Relaxed structures from a DFT study of a free-standing (111) film of 5 cation layers cut from polar orthorhombic (Pca21) Hf0.5Zr0.5O2; polar axis c, Hf and Zr in alternate planes, with 2 × (O replaced by NH) on each face per 45 Å² cell

They can include metastable forms, forms that only their symmetry keeps from distorting, and reference structures, such as a clean host or a free molecule. Many lattices were held, and may come from another functional. Learned potentials proposed many of the starting structures, and made any amorphous part.

A film (4 H, 10 Hf, 4 N, 36 O and 10 Zr atoms), relaxed in r2SCAN+rVV10:
64
Lattice="7.1419 0 0 3.5415 6.3552 0 0 0 30" pbc="T T F"
H 8.583 5.783 7
H 3.633 2.461 7.087
N 8.693 5.728 8.014
O 4.628 6.352 8.035
N 3.584 2.559 8.107
O 6.94 2.554 8.702
Zr 3.498 4.883 8.917
Zr 1.793 1.584 9.007
Hf 5.209 1.372 9.091
Hf 7.265 4.583 9.309
O 3.423 0.271 9.768
O 9.049 3.702 9.871
O 5.244 4.414 9.854
O 6.466 0.076 10.198
O 4.683 2.06 10.935
O 1.565 1.428 11.05
O 7.256 4.59 11.379
Zr 3.501 0.477 11.925
Zr 5.376 3.702 11.992
O 3.393 4.493 12.014
Hf 8.858 3.338 12.07
Hf 7.193 0.247 12.16
O 6.962 2.287 12.643
O 5.443 5.761 12.736
O 5.226 0.133 12.847
O 2.928 2.06 13.148
O 8.243 4.059 13.914
O 5.165 3.479 14.044
O 7.267 0.244 14.312
Zr 7.05 2.467 14.825
Zr 8.943 5.71 14.936
O 3.403 0.137 14.95
Hf 5.254 5.378 15.031
Hf 3.617 2.26 15.203
O 3.357 4.322 15.582
O 5.481 1.404 15.706
O 1.595 2.094 15.797
O 6.501 4.063 16.125
O 4.71 6.01 16.915
O 8.724 5.487 17.016
N 3.656 2.297 17.323
Zr 3.447 4.434 17.755
Zr 1.836 1.372 17.893
Hf 5.204 1.06 18.013
O 6.923 2.166 18.013
Hf 7.142 4.293 18.068
O 6.944 6.288 18.643
O 8.955 3.479 18.727
O 5.182 4.15 18.851
O 10.056 6.052 19.138
O 1.627 1.178 19.976
O 4.636 1.71 19.968
O 7.223 4.339 20.34
Zr 3.489 0.103 20.846
Hf 8.718 2.982 20.845
Zr 5.33 3.472 20.786
Hf 10.563 6.327 21.024
O 3.318 4.046 21.069
O 6.892 2.093 21.542
O 5.272 5.512 21.621
O 8.736 6.096 21.809
N 2.69 1.729 22.353
H 3.347 2.242 22.935
H 2.156 1.153 23
